crystal & space group & system & theory & remark & E_form [eV/atom] \\
\hline
Mo2S3Te & Cm & sheet, 1 layer & PET-OMat-S+D3(BJ) (machine-learned potential) & - & -0.7 \\
B₂Co₂La & I4/mmm, tetragonal & - & vdW-DF2 & doubtful: it includes the strain energy of another functional's geometry & -0.4 \\
Mo4S3Se2Te3 & Cm & - & r2SCAN+D3(BJ)-ATM & doubtful: it includes the strain energy of another functional's geometry & -0.7 \\
Si₈TaTi₂Zr & Pmm2, orthorhombic & - & rVV10 & doubtful: it includes the strain energy of another functional's geometry & -0.4 \\